First-principles data

When heavily Sb-doped 4H-SiC (P6_3mc) with 2.78% substitution on the C sublattice (1.3×10²¹ cm⁻³) (uncharged dopants in a regular array, each on a hexagonal site next to 4 silicon atoms, r2SCAN lattice as before doping, 3m symmetry at the dopant, SOC ignored) is calculated with HSE06 on r2SCAN geometries (remark: not checked against measurements; another form is close in energy, and other methods may prefer it; the valence band edge is ill-defined), the theoretical mean energy of the Sb p level in the gap (above the valence band edge) is 0.52 eV, the theoretical bottom of the Sb p level in the gap (above the valence band edge) is 0.42 eV, the theoretical top of the Sb p level in the gap (above the valence band edge) is 0.67 eV, the filling of the Sb p level in the gap is 100 % and the share on Sb of the Sb p level in the gap is 34 %.